Simulation summary

Formula  System  Functional  Restoring force on MgF3 at 74.6 fs [eV/Å]
fluorinated MgO(111), with 13.1 bridging F per nm²  recoil ejection of MgF3 from the surface, 19.11 eV recoil along the outward surface normal applied to MgF3 as a unit, bridging ligands included, 3 Mg-O and 6 F-Mg surface bonds, Mg 0.96 Å beneath the topmost atom, 0.91 nm² supercell, T = 0 K, single MD trajectory  r²SCAN molecular dynamics  1.70